DFT results

According to rev-vdW-DF2, CrTaS₄ in P6̄m2, hexagonal ((0001) in-plane biaxial strain of +1.5%) has a unit-cell edge length a of 3.240 Å, a cell parameter along the c axis of 11.99 Å, a density of 5.505 g/cm3, an avg. NN distance rNN of 2.402 Å, a shortest Cr nearest-neighbour distance of 2.346 Å and a longest Cr bond length in the first coordination shell of 2.346 Å. At the PBE level, SrCu3Ru4O12 in Im-3 shows a net magnetic moment μ of 0.18 Bohr magnetons per atom.